Crystal, Symmetry, System, Method, Remark, Formation enthalpy [eV per atom]
WMo2Ni2, "I4mm, tetragonal", -, RPA@PBEsol, doubtful: it includes the strain energy of another functional's geometry, 0.02
PbMn2F6, "P-31m, trigonal", spins ferromagnetic, HSE06, doubtful: it includes the strain energy of another functional's geometry, -2.75
Ag3In5, "Cm, monoclinic", -, r2SCAN, -, 0.02
Ac2SeTeH2, "P-3m1, trigonal", -, PBEsol, -, -1.41
Ni7Ir, "P4/mmm, tetragonal", -, PBEsol, -, 0.11
GaB2P2Sb, "P3m1, trigonal", -, vdW-DF3-opt1, -, 0.03
SrCaPd2Al6, Amm2, -, PBEsol, -, -0.54
YPd2Zn3, "P6/mmm, hexagonal", -, HSE06, -, -0.75